{"compound": "Bi at the coincidence interface of Cu(111) with Si-terminated 3C-SiC(111)", "system": "substituting on the most open Cu site, one solute atom per 0.72 nm², matched at 13:9 surface cells, rotated by 13.9°, SiC strained by -1.4% and -1.4%", "method": "r²SCAN", "remark": "not checked against measurements; an idealized interface, with no sites tried inside the SiC", "dopant or impurity segregation energy, bulk Cu substitutional site as zero (negative if trapped) [eV]": 0.01}
{"compound": "the reactant complex of the gas-phase abstraction Ta(CH3O)5 + O → Ta(CH3O)4(HCHO) + OH", "system": "triplet", "method": "PW6B95-D3(BJ)//ωB97X-D3(BJ)", "remark": "not checked against measurements", "H − H(separated reactants) at 298 K [kJ mol⁻¹]": -77.0}
{"compound": "ferroelectric Pca2_1 ZrO2(111) film sandwiched between Ru(0001) electrodes under short-circuit conditions", "system": "6 cation planes thick, hcp Ru strained to fit the film, abrupt single-domain model, polarization counted from cubic fluorite, with 1/2 O added and 1/2 H added for each outermost cation at its top interface, polarized toward the top interface", "method": "r2SCAN+rVV10", "remark": "the same calculation in HSE06 missed its lab check", "Schottky barrier for electrons ΦBn (P away from the contact) [eV]": 1.70, "electron barrier height for polarization directed toward the interface [eV]": 2.31, "p-type Schottky barrier with polarisation pointing away from the interface [eV]": 2.70, "hole injection barrier at the electrode to which the polarization points [eV]": 2.09}
{"compound": "hydroxylated α-cristobalite SiO2(101) (single silanols, 4.9 OH/nm²)", "system": "band of the bend of OH bonded to Si (mixed with the Si-O stretch of OH bonded to Si; one mode per cell) at the reacting site after the step O-HfCl3* + H2S → O-HfCl2(SH)* + HCl (earlier: HfCl4 binds at O-H and loses Cl as HCl), simulation cell of 1.6 nm²", "method": "r2SCAN+rVV10", "remark": "such values missed their lab check in r2SCAN+rVV10; the product may have lower forms", "ω_harm [1/cm]": 1015}